DFT results

HSE06 predicts that rhombohedral La₂MgNiO₆ [R3̄] has a Heyd–Scuseria–Ernzerhof (HSE06) bulk modulus B of 167.8 GPa, a shear modulus (HSE06) of 75 GPa and a Young's modulus E from the HSE06 hybrid functional of 195 GPa.
HSE06+D3 predicts that tetragonal ordered ZnSe₀.₅S₀.₅ [P4̄m2] has a Heyd–Scuseria–Ernzerhof (HSE06) bulk modulus B of 75 GPa, a shear modulus (HSE06) of 32 GPa, a Young's modulus E from the HSE06 hybrid functional of 84 GPa, a mean sound speed of 2.866 km/s and a modulus of rigidity for the most compliant shear plane and direction of 19.1 GPa.
HSE06 predicts that Eu3SnO [Pm-3m] has a Heyd–Scuseria–Ernzerhof (HSE06) bulk modulus B of 50 GPa, a shear modulus (HSE06) of 40 GPa and a Young's modulus E from the HSE06 hybrid functional of 95 GPa.
HSE06 gives tetragonal La₂SiO₂ [I4/mmm] a Heyd–Scuseria–Ernzerhof (HSE06) bulk modulus B of 59 GPa, a shear modulus (HSE06) of 30.6 GPa and a Young's modulus E from the HSE06 hybrid functional of 78 GPa.
HSE06 gives tetragonal CaYAlO₄ [I4mm] a Heyd–Scuseria–Ernzerhof (HSE06) bulk modulus B of 179 GPa, a shear modulus (HSE06) of 116 GPa and a Young's modulus E from the HSE06 hybrid functional of 286 GPa.
HSE06 predicts that rhombohedral ZnAlPS [R3m] has a Heyd–Scuseria–Ernzerhof (HSE06) bulk modulus B of 81.4 GPa, a shear modulus (HSE06) of 43 GPa and a Young's modulus E from the HSE06 hybrid functional of 109 GPa.
HSE06 predicts that AgAsF6 [Fm-3m] has a Heyd–Scuseria–Ernzerhof (HSE06) bulk modulus B of 23.2 GPa, a shear modulus (HSE06) of 5 GPa and a Young's modulus E from the HSE06 hybrid functional of 14 GPa.
HSE06 gives hexagonal Y₂CTe [P6₃/mmc] a Heyd–Scuseria–Ernzerhof (HSE06) bulk modulus B of 92.9 GPa, a shear modulus (HSE06) of 63 GPa and a Young's modulus E from the HSE06 hybrid functional of 155 GPa.